HSE06 gives a fluorine–scandium defect pair (FO–ScHf) in ferroelectric orthorhombic HfO2 (charge -1, spin 1/2, on the O site with 3 Hf at a mean 2.10 Å, about C1 symmetry, nucleus: Hf with 7 O at 2.04 to 2.26 Å, 5.93 Å from the atom with the most spin) (remark: hardly checked against measurements for such a metal; this charge is never the stable one; the electron may be partly the host's own; the orbital term is left out, and may be large; the isotropic part lacks core polarization) an isotropic component of the ¹⁷⁷Hf hyperfine tensor of 15.0 MHz and an axial part (A∥ − A_iso)/2 of the ¹⁷⁷Hf hyperfine tensor of 0.40 MHz.